| crystal | symmetry | case | theory | free-carrier plasma energy [eV] |
|---|---|---|---|---|
| NaCaTa₂O₆ | Amm2, no. 38 | - | r²SCAN+rVV10, from the optical spectrum | 2.62 |
| AgSrO₂ | P4/mmm, no. 123 | - | r²SCAN+rVV10, from the optical spectrum | 4.59 |
| Li2CaRh | Fm-3m | - | r²SCAN, from the optical spectrum | 4.52 |
| Y2SbO2 | P-3m1 | - | r²SCAN+rVV10, from the optical spectrum | 4.05 |
| MgPt₄Al₄ | I4/mmm, no. 139 | wavelength: 633, thickness: 10 | PBE, from the optical spectrum | 5.97 |
| CrB-type scandium monosilicide | - | - | r²SCAN+rVV10, from the optical spectrum | 4.03 |
| PbTa₂Te₄ | R3̄m, no. 166 | - | r²SCAN+rVV10, from the optical spectrum | 3.26 |
| In₄Sn | P3m1, no. 156 | wavelength: 633, thickness: 10 | PBEsol, from the optical spectrum | 8.58 |
| CoSeBr | Pmmn, no. 59 | - | r²SCAN+rVV10, from the optical spectrum | 1.63 |
| BaPbSn₂ | R3̄m, no. 166 | - | r²SCAN, from the optical spectrum | 4.43 |
| CaHf₂SeS₃ | Pm, no. 6 | - | r²SCAN, from the optical spectrum | 3.95 |
| ZrOsP | Pnma, no. 62 | - | r²SCAN, from the optical spectrum | 3.00 |
| Y₇Ir₂Se₂ | Imm2, no. 44 | - | r²SCAN+rVV10, from the optical spectrum | 1.45 |
| NaAcSb₂Te | P4/nmm, no. 129 | - | r²SCAN+rVV10, from the optical spectrum | 5.15 |
| Lu₂B₂N | R3̄m, no. 166 | - | r²SCAN, from the optical spectrum | 3.87 |
| BaPtP | P2₁3, no. 198 | - | r²SCAN+rVV10, from the optical spectrum | 1.73 |
| Y₂MgPt | Fm3̄m, no. 225 | - | r²SCAN, from the optical spectrum | 2.75 |
| CaAlSi | I41md | - | r²SCAN, from the optical spectrum | 3.98 |
| BaTl2Pb2 | I4/mmm | - | r²SCAN, from the optical spectrum | 3.58 |
| CoPtO₂ (platinum cobalt oxide) | R3̄m, no. 166 | - | r²SCAN, from the optical spectrum | 4.82 |
| B2 ZrCo | Pm-3m | - | r²SCAN, from the optical spectrum | 5.12 |
| LuIrSi | Pnma, no. 62 | - | r²SCAN+rVV10, from the optical spectrum | 2.48 |
| K₃Li₂Au | P4/nmm, no. 129 | - | r²SCAN, from the optical spectrum | 4.47 |
| YPdGa | Pnma | - | r²SCAN, from the optical spectrum | 3.79 |